Computed values

At the RPBE on rescaled rev-vdW-DF2 geometries level, TiN(100) with one N at 4.3 Å depth replaced by Sc (Sc does not stay on-site when relaxed) (remark: the same calculation in rev-vdW-DF2 missed its lab check on pure metals) shows a substitution energy (Sc taken from solid Sc, N returned to gaseous NH3 minus 3/2 H2) of 9.29 eV.
According to RPBE on rescaled rev-vdW-DF2 geometries, the Si/Ti-terminated C54-TiSi₂(131) surface with one top-plane Si atom replaced by Mo (axes chosen so that a < b < c) (remark: the same calculation in rev-vdW-DF2 missed its lab check on pure metals) has a substitution energy (Mo taken from solid Mo, Si returned to solid Si) of 1.62 eV and a segregation energy (from the like site 4.6 Å deep, negative if this site is favored) of -0.02 eV.
At the RPBE on rescaled rev-vdW-DF2 geometries level, Ag in place of one Mo atom 4.6 Å below the Mo(100) surface (remark: the same calculation in rev-vdW-DF2 missed its lab check on pure metals) shows a substitution energy (Ag taken from solid Ag, Mo returned to solid Mo) of 2.11 eV.
According to PBEsol on r2SCAN geometries, In on Ta's site in amorphous TaB2 (mean over sites) (remark: not checked against measurements; a learned potential made the glass) has a substitution energy (against bulk In and bulk Ta) of 3.99 eV.